Computed values

At the AM05 level, Ag2 H6 Sn1 [#225] (remark: doubtful: it includes the strain energy of another functional's geometry) shows a formation energy from the elements of 0.75 eV per atom.